Simulation summary

According to DFT-PBE, cubic BaFeO3 (spins antiparallel between neighbouring (111) planes) has a density of states within about 0.4 eV of the Fermi level of 0.307 states/eV per atom, a largest spin moment on one atom of 2.888 μB and an energy relative to the ferromagnetic start of 187.3 meV per Fe atom. According to DFT-r2SCAN, TiV2W3N6 [Imm2] (-1.5% uniaxial strain along [001]) has a density of states within about 0.4 eV of the Fermi level of 0.356 states/eV per atom, an energy relative to the unstrained cell of 4.312 meV/atom and a uniaxial stress, positive in tension of -9.376 GPa. According to AM05, Hf5O2P5 [C2/m, no. 12] has a density of states within about 0.4 eV of the Fermi level of 0.227 states/eV per atom. At the revPBE level, B12Hf [Fm-3m, no. 225] shows a density of states within about 0.4 eV of the Fermi level of 0.097 states/eV per atom. At the DFT-PBEsol level, C4Si3Ta [P3m1, no. 156] shows a density of states within about 0.4 eV of the Fermi level of 0.156 states/eV per atom. According to PBE+D3(BJ), klockmannite CuSe has a density of states within about 0.4 eV of the Fermi level of 0.338 states/eV per atom. At the LAK level, C2SiTaTi2 [P-6m2, no. 187] ([11-20] axis strained uniaxially by +0.8%) shows a density of states within about 0.4 eV of the Fermi level of 0.347 states/eV per atom. At the DFT-PBEsol level, AgIn4Ni6Pd [Pmm2, no. 25] ((001) biaxial strain, ε∥ = +2.25%, ε⊥ = 0) shows a density of states within about 0.4 eV of the Fermi level of 0.807 states/eV per atom. At the GFN1-xTB (tight binding) level, C5GeSi5Sn [P3m1, no. 156] shows a density of states within about 0.4 eV of the Fermi level of 0.076 states/eV per atom. According to DFT-PBEsol, GaLiS4V [Imma, no. 74] has a density of states within about 0.4 eV of the Fermi level of 0.459 states/eV per atom, a spin polarisation near the Fermi level of 67.57 % and a largest spin moment on one atom of 0.946 μB. According to revTPSS, AlC2Ti3 MAX phase (-3% (0001) biaxial strain) (remark: doubtful: the average over energy may be far from the value at the Fermi level itself, and can even change the other way) has a density of states within about 0.4 eV of the Fermi level of 0.342 states/eV per atom. At the DFT-PBEsol level, Ge4Mo2Si4TaW [Imm2, no. 44] shows a density of states within about 0.4 eV of the Fermi level of 0.298 states/eV per atom. At the DFT (LDA) level, Hf2Se3Te [P-3m1, no. 164] shows a density of states within about 0.4 eV of the Fermi level of 0.194 states/eV per atom. At the r2SCAN+SOC level, Hf2NbSi8Ti5 [Pmm2, no. 25] (+2.4% (010) biaxial strain) shows a density of states within about 0.4 eV of the Fermi level of 0.516 states/eV per atom. At the DFT-PBEsol level, Cu2SeTe [P-6m2, no. 187] shows a density of states within about 0.4 eV of the Fermi level of 0.349 states/eV per atom. At the vdW-DF level, HfTiSi2 [Pmc21] (+4.5% biaxial strain in the (001) plane) shows a density of states within about 0.4 eV of the Fermi level of 0.361 states/eV per atom.